DFT results

Rh self-diffusion along the coincidence interface of Rh(111) with N-terminated TiN(111), 16:13 coincidence cell, rotation angle 13.9°, TiN strained by -0.4% and -0.4% by RPBE (remark: the same calculation in r2SCAN missed its lab check; an idealized interface) → total activation energy for diffusion along [-101] 1.53 eV, total activation energy for diffusion along [1-21] 1.53 eV, activation energy difference relative to bulk diffusion, along the easiest direction -1.91 eV
Mo self-diffusion in bulk bcc Mo by DFT-PBEsol (remark: the same calculation in r2SCAN missed its lab check) → Q (formation + migration) 4.22 eV